DFT results

CoPt4Zn (space group P4/mmm), (110) surface, 5.8 Å film by PBEsol -> mean density of states in a window of roughly ±0.2 eV centred on EF 1.183 states/eV per atom, spin polarisation in the vicinity of the Fermi level -28.81 %, maximum spin magnetic moment on a single atom 2.070 μB
MgHg2ZnTe4 (space group P3m1), Au substituting for Zn, 1 in 4 by PBEsol -> energy of substitution 1.1 eV
In4AlPSb4 (space group Cm), Cd substituting for In (site 2 of 4), 1 in 12 by LDA -> calculated HOMO-LUMO gap 0.000 eV
AgAuPd2Sn4 (space group P-3m1), neutral C interstitial (C_i), periodic cell with 32 atoms by BEEF-vdW -> mean density of states in a window of roughly ±0.4 eV centred on EF 0.391 states/eV per atom
Bi2CaZn2 (space group P-3m1) by SevenNet-l3i5 (machine-learned potential) -> lowest q = 0 optical phonon frequency ν_opt (minus sign if imaginary) 30.39 cm^-1
Al2Ca2Ga (space group C2/m), neutral Ga on the Al site (Ga_Al) (9-fold site), supercell size: 30 atoms, reference: pure elements by PBEsol+D3 (remark: doubtful: it includes the strain energy of another functional's geometry) -> defect formation energy -0.6 eV
Al3Cu3NbNi3Ti2 (space group Imm2) by r²SCAN+rVV10 -> mean density of states in a window of roughly ±0.4 eV centred on EF 0.349 states/eV per atom, enthalpy of mixing ΔH_mix from the F-43m end members TiNiCuAl and NbNiCuAl -15.67 meV atom⁻¹
SSe7Zn8 (space group P3m1), neutral Se vacancy (V_Se) (site 7 of 7), supercell size: 48 atoms, reference: pure elements by PBEsol -> defect formation energy 3.5 eV
As4K2Na2PdPt (space group C2/m) by vdW-DF2 -> hole effective mass (harmonic mean over directions) 0.378 m_e, enthalpy of mixing ΔH_mix from the Cmcm end members KNaPdAs2 and KNaPtAs2 -1.591 meV atom⁻¹
Cl6InLi2Rb (space group R-3), neutral Cl vacancy (V_Cl), supercell size: 30 atoms, reference: pure elements by PBEsol -> defect formation energy 3.0 eV
N2ScY (space group C2), P substitutional on N (P_N) (site 1 of 3), sublattice concentration 1/24 by SCAN+rVV10 (remark: doubtful: it includes the strain energy of another functional's geometry) -> energy of substitution 2.8 eV
In2IrSr, thin film exposing the (001) face, around 8 angstroms thick, outermost indium swapped out for gallium by LDA -> mean density of states in a window of roughly ±0.2 eV centred on EF 0.456 states/eV per atom
ε-Al8Fe5, Hf substitutional on Al (Hf_Al) (12-fold site), sublattice concentration 1/16 by BEEF-vdW -> mean density of states in a window of roughly ±0.4 eV centred on EF 0.628 states/eV per atom, spin polarisation in the vicinity of the Fermi level -49.02 %, M_tot per cell 14.77 μB, maximum spin magnetic moment on a single atom 1.895 μB
AlAs2Ga (space group P3m1), Pb substitutional on Ga (Pb_Ga) (site 1 of 3), sublattice concentration 1/12 by r2SCAN (remark: doubtful: the moment doesn't fit the electron count, so bands are partly filled on this k-mesh) -> M_tot per cell 0.735 μB, maximum spin magnetic moment on a single atom 0.064 μB
CuGeInO4 (space group Cc), Cr substitutional on Ge (Cr_Ge), sublattice concentration 1/4 by HSE06 (remark: doubtful: differences from other cells or methods may come from unequal k-meshes, smearings or other settings) -> maximum spin magnetic moment on a single atom 1.698 μB
AgAl4Ba2Mg (space group C2/m) by HSE06 -> mean density of states in a window of roughly ±0.4 eV centred on EF 0.528 states/eV per atom, shear modulus (VRH average) 22.98 GPa, VRH Young's modulus 57.43 GPa, maximum zone-centre vibrational frequency of the computational cell 308.7 cm^-1, enthalpy of mixing ΔH_mix from the R-3m end members BaAgAl2 and BaMgAl2 -2.068 meV atom⁻¹, Voigt-Reuss-Hill Poisson ratio ν_VRH 0.250